Within DFT (PBEsol), Sc3GaAlN5 in Imm2, no. 44 (remark: without LO-TO splitting) is found to have a highest phonon wavenumber at q = 0 (without LO–TO splitting) of 702 cm^-1.

Within HSE12s, a (001)-oriented film of Fe2Pd8Au (thickness ≈ 12 Å, indices referred to the ordered cell) is found to have a magnetic moment per atom of 0.85 μ_B/atom.

Within DFT (PBEsol), Fe6BGe2 in P-62m is found to have a unit-cell parameter a of 6.225 Å and a lattice constant c of 2.942 Å.

Cs2MgI4 in I4/mmm, no. 139 was studied in DFT (PBEsol), where its formation energy equals -1.54 eV per atom.

Within DFT (LDA), the (010) surface of Ag2AlTe3 in Cc (19.9 Å film) is found to have a DOS near EF (about ±0.2 eV) of 0.604 states/eV per atom.

The (110) face of TiVO4 in C2221, no. 20 (9.2 Å thin film) was studied in PBEsol+DMFT, where its largest paramagnetic-state d-shell local moment at long times equals 1.899 Bohr magnetons and its highest instantaneous on-site magnetic moment of the d electrons equals 2.163 Bohr magnetons.

Within vdW-DF-C09, the (110) face of ScPt5Zn4 in P4/mmm, no. 123 (6.1 Å thin film) (remark: doubtful) is found to have a DOS near EF (about ±0.2 eV) of 0.373 states/eV per atom.

Neutral Si_Fe in CaFeNiSi2 in I-4m2, no. 119 (45-atom supercell) was studied in DFT (LDA), where its DOS near EF (about ±0.4 eV) equals 0.591 states/eV per atom.